## oxidative-addition intermediate for Ni(CO)3(g) + HBr(g) → NiHBr(CO)3(g), singlet, with both the reactant and the product bonds
PBE0-D3(BJ)//ωB97X-D3(BJ) results
remark: not checked against measurements
H − H(separated reactants) at 298 K: -12.7 kJ/mol